(101)-oriented alpha-cristobalite SiO2 with 4.9 Q3 Si-OH surface sites per nm², band of the Hf-N stretch of N bonded to two C and Hf (mixed with the rock of CH3 bonded to N; symmetric N-C stretch of CH3 bonded to N; 2 modes per cell) at the reacting site after the step B-O-H* + Hf(NMe2)4 → B-O-Hf(NMe2)3* + HNMe2 (earlier: BCl3 binds at O-H and loses Cl as HCl, then H2O replaces the grafted group's Cl with OH, releasing HCl (twice)), lateral cell size 1.6 nm² | r2SCAN+rVV10 (remark: the product may have lower forms) | mean length of the stretching bonds: 2.034 Å | Cartesian force constant between the bond's two atoms (along the bond): 17.6 eV/Å² | share of the named motion in the band: 40 %
β-Si3N4(0001) with 6.0 NH2 and 6.0 NH per nm², band of the N-H stretch of weakly hydrogen-bonded NH bonded to two Si (one mode per cell) at the reacting site after the step N-H* + HfCl4 → N-HfCl3* + HCl, 1.5 nm² cell | rev-vdW-DF2 (remark: the product may have lower forms) | mean length of the stretching bonds: 1.024 Å
hydroxylated alpha-Al2O3 (0001) carrying 15.3 × 10¹⁴ bridging OH/cm², band of the O-H stretch of hydrogen-bonded OH bonded to two Al (the lower in wavenumber of 2 such; one mode per cell) at the reacting site after the step O-SiMe3* + ZnEt2 → O-ZnEt* + SiMe3Et (earlier: SiMe3(NMe2) binds at O-H and loses NMe2 as HNMe2), lateral cell size 1.4 nm² | r2SCAN+rVV10 (remark: the product may have lower forms) | mean length of the stretching bonds: 0.978 Å | Cartesian force constant between the bond's two atoms (along the bond): 41.7 eV/Å² | hydrogen-bond length from H to O: 2.04 Å
otherwise hydrogen-covered silicon (110) face, band of the Si-H stretch of SiH bonded to three Si (one mode per cell) beside the reacting site before the step Si2H6(g) → SiH3* + SiH3* (at two bonded surface atoms (bare Si and bare Ge)), lateral cell size 1.3 nm² | rev-vdW-DF2 | mean length of the stretching bonds: 1.509 Å
Ge(111), with one H on each top Ge atom, band of the symmetric Hf-N stretch of N bonded to two C and Hf (mixed with the rock of CH3 bonded to N; symmetric N-C stretch of CH3 bonded to N; one mode per cell) at the reacting site after the step Ge-H* + Hf(NMe2)4 → Ge-Hf(NMe2)3* + HNMe2, 1.2 nm² cell | GGA-PBEsol (remark: the product may have lower forms) | mean length of the stretching bonds: 2.006 Å
amorphous InGaZnO4 with 6.9 OH per nm², band of the Al-O stretch of O bonded to Al, Ga and In (mixed with the Ga-O stretch of O bonded to Al, Ga and In; the higher in wavenumber of 2 such; one mode per cell) at the reacting site after the step O-H* + O-AlMe2* → (O)2AlMe* + CH4 (earlier: AlMe3 monomer binds at O-H and loses Me as CH4), 1.2 nm² cell | rev-vdW-DF2 (remark: one small patch, and a learned potential made the glass; the product may have lower forms) | mean length of the stretching bonds: 1.813 Å
Ru(0001) with hcp-site O at one-quarter-monolayer coverage in a (2×2) arrangement, band of the C-H stretch of CH bonded to two C and two Ru (one mode per cell) at the reacting site after the step RuCp2 → C10H9Ru* + H* (RuCp2 dissociates at a C-H bond of a ring), lateral cell size 1.0 nm² | r2SCAN+rVV10 (remark: the product may have lower forms) | mean length of the stretching bonds: 1.092 Å | Cartesian force constant between the bond's two atoms (along the bond): 30.3 eV/Å²